RuSi (110) [P2₁3]/BeTe (110) [F4̄3m] junction; r2SCAN+rVV10; work of separation per unit area 1.28 J/m2; minimum interfacial distance 2.22 Å; interface dipole potential step ΔV 0.406 eV